Simulation summary

r2SCAN on r2SCAN+rVV10 geometries predicts that a surface Hf atom (bonded to 7 O; 2.5 Å below the adsorbate-free surface's top heavy atom) beside intact adsorbed ZrCp(NMe2)3 on am-HfO2 with a surface OH concentration of 6.7 per nm² (surface coverage 0.84 nm⁻²) (remark: one small patch, and a learned potential made the glass; a bond of the surface opens) has a Bader charge of Hf (ground state) of 2.65 e and a Bader charge of Hf (with the core hole, counting its charge) of 2.80 e.